At the DFT (PBEsol) level, GaAlAsBi [I212121] (on the lattice of GaAlAsSb) shows an elastic Debye temperature of 253.6 K. At the DFT (PBEsol) level, SnGe2N4 [R3m] shows an elastic Debye temperature of 633.7 K. According to PET-OMat-S (machine-learned potential), InGa3AlN5 [R3m] has an elastic Debye temperature of 580.9 K. According to GFN1-xTB (tight binding), rock-salt indium monophosphide [Fm-3m] has an elastic Debye temperature of 359.1 K. Experimentally, InP (F-43m) has a Debye temperature of 321 K. At the DFT (PBEsol) level, In2NAs [P-4m2] shows an elastic Debye temperature of 247.9 K. According to PET-MAD-S 1.6 (machine-learned potential), ordered AlP0.4As0.6 [Imm2] has an elastic Debye temperature of 432.8 K. According to MACE-MPA-0 (machine-learned potential), Al6N5P [Cm] has an elastic Debye temperature of 763.0 K. According to DFT (PBEsol), Ni [Fm-3m] has an elastic Debye temperature of 519.1 K. When it is measured, the Debye temperature is 456 K (bulk). According to DFT (PBE), α-HGaO2 [Pnma] has an elastic Debye temperature of 614.9 K. At the WC level, dhcp palladium shows an elastic Debye temperature of 262.9 K. Experiment gives Pd (fcc, Fm-3m) a Debye temperature of 275 K (calorimetric, approximate). According to DFT (PBEsol), B2AlSb3 [Imm2] has an elastic Debye temperature of 377.7 K. According to MACE-MPA-0 (machine-learned potential), ordered GaP0.2As0.8 [Cm] has an elastic Debye temperature of 318.6 K. At the r2SCAN meta-GGA level, full-Heusler GaZrCo2 shows an elastic Debye temperature of 429.9 K. At the DFT (PBEsol) level, AlTlTe2 [I4/mcm] shows an elastic Debye temperature of 168.6 K. At the DFT (PBEsol) level, ordered InP0.5As0.5 [Pm] shows an elastic Debye temperature of 260.9 K. At the MACE-MPA-0 (machine-learned potential) level, face-centered cubic scandium shows an elastic Debye temperature of 334.6 K. Experiment gives Sc (P63/mmc) a Debye temperature of 352 K (low-temperature limit (0 K)). According to DFT-LDA, 2H-gallium monophosphide has an elastic Debye temperature of 443.3 K. As measured, GaP (zincblende, F-43m) has a Debye temperature of 445 K. According to PET-MAD-S 1.6 (machine-learned potential), SiGe [Cm] has an elastic Debye temperature of 415.6 K. At the DFT (PBE) level, ordered Ge0.75Sn0.25 [P-4m2] shows an elastic Debye temperature of 280.9 K. At the GFN1-xTB (tight binding) level, PbGeSi4N8 [I-4] shows an elastic Debye temperature of 570.9 K. At the DFT (PBEsol) level, B2 FeV shows an elastic Debye temperature of 420.9 K. At the PET-OMat-S (machine-learned potential) level, ordered GaP0.75As0.25 [Cm] shows an elastic Debye temperature of 387.8 K. According to DFT (PBE), TaSi2 [I4/mmm] has an elastic Debye temperature of 533.1 K. Experimentally, TaSi2 (P6222) has a Debye temperature of 465 K (calorimetric, low-temperature specific heat). According to DFT (PBEsol), Co2RuTa [P4/mmm] has an elastic Debye temperature of 467.5 K.